1. monolayer WSi2N4 on Cd(0001): r²SCAN+rVV10 with HSE06 band edges (remark: this method failed a lab check: a barrier's change between two contacts, against spectra) φ_Bn 0.483 eV, φ_Bp 2.21 eV